At the r²SCAN+rVV10 level, wurtzite-type GaN with zinc substituted on 25% and titanium on 25% of the cation sites (0 GPa, Ga24Zn12Ti12N48 quasirandom supercell, single configuration) shows a volume per cation of 23.33 Å3, a c/a ratio of 1.608 and a mean dimensionless internal parameter, u of 0.3794.
According to r²SCAN+rVV10, wurtzite AlN in which Zn replaces 18.8% of the cations and 6.25% of the N sites are left vacant for charge compensation (0 GPa, Al39Zn9N45 quasirandom supercell, single configuration) has a volume per cation of 21.62 Å3, a c/a ratio of 1.597 and a mean dimensionless internal parameter, u of 0.3876.
According to r²SCAN+rVV10, polar orthorhombic Hf0.5Zr0.5O2 (space group 29) with cation-site Sr at 6.25% and compensating O vacancies on 3.12% of the O sublattice (0 GPa, Hf15Zr15Sr2O62 quasirandom supercell, single configuration) has a volume per cation of 34.02 Å3 and an average polar distortion amplitude per anion, measured from the fluorite positions of 0.276 Å.
At the r²SCAN+rVV10 level, polar orthorhombic (Pca21) Hf0.5Zr0.5O2 with Gd on 6.25% of the cation sites and compensating vacancies on 1.56% of the O sites ((111) film at -2% biaxial strain, one quasi-random Hf15Zr15Gd2O63 cell) shows a volume per cation of 33.23 Å3, an average polar distortion amplitude per anion, measured from the fluorite positions of 0.281 Å and an average in-plane stress (positive = tensile, negative = compressive) of -7.9 GPa.
At the r²SCAN+rVV10 level, HfO2 in the orthorhombic Pbcn structure with 3.12% Ce substitution on the cation sublattice (0 GPa, Hf31CeO64 quasirandom supercell, single configuration) shows a volume per cation of 36.61 Å3.
At the r²SCAN+rVV10 level, antipolar orthorhombic (Pbca) HfO2 with Dy on 12.5% of the cation sites and compensating vacancies on 3.12% of the O sites (stress-free, one quasi-random Hf28Dy4O62 cell) shows a volume per cation of 33.81 Å3.
At the r²SCAN+rVV10 level, monoclinic (P21/c) ZrO2 with Ba on 3.12% of the cation sites and compensating vacancies on 1.56% of the O sites (clamped to the polar phase's (001) plane at -2% biaxial strain, in its own lowest orientation, one quasi-random Zr31BaO63 cell) shows a volume per cation of 34.21 Å3 and an average in-plane stress (positive = tensile, negative = compressive) of -8.9 GPa.
According to r²SCAN+rVV10, Hf-doped wurtzite AlN with Hf on 6.25% of cation sites and charge-compensating vacancies on 2.08% of cation sites ((0001) film, εxx = εyy = +3%, single SQS cell (Al44Hf3N48)) has a volume per cation of 22.09 Å3, a c/a ratio of 1.510, a mean dimensionless internal parameter, u of 0.3955 and an average in-plane stress (positive = tensile, negative = compressive) of 11.4 GPa.
According to r²SCAN+rVV10, (Mg, Ti) co-doped layered hexagonal AlN with 8.33% Mg and 8.33% Ti on the cation sites, layers held flat (epitaxially strained to the (0001) plane of the wurtzite phase at 0% biaxial strain, single Al40Mg4Ti4N48 SQS) has a volume per cation of 18.88 Å3, a c/a ratio of 1.399 and an average in-plane stress (positive = tensile, negative = compressive) of -31.1 GPa.
At the r²SCAN+rVV10 level, the layered hexagonal polymorph of ZnO (kept unbuckled) with magnesium on 25% of all metal sites (those of one basal plane filled before the adjacent plane is started) (Zn36Mg12O48 supercell, cell shape and volume relaxed to zero stress) shows a volume per cation of 22.24 Å3 and a c/a ratio of 1.264.
According to r²SCAN+rVV10, Pca2_1 HfO2:(Y,Ti) with 6.25% Y and 3.12% Ti on the cation sublattice and 1.56% charge-compensating V_O on the O sublattice (zero stress, one Hf29Y2TiO63 SQS supercell, coherent switching path through the t-phase) (remark: the tetragonal structure is distorted) has a transition-state volume per cation of 33.36 Å3 and a calculated band gap Eg (at the transition state) of 3.3 eV.
At the r²SCAN+rVV10 level, HfO2 in the orthorhombic Pbcn structure with 37.5% Sn substitution on the cation sublattice (0 GPa, Hf20Sn12O64 quasirandom supercell, single configuration) shows a volume per cation of 36.04 Å3.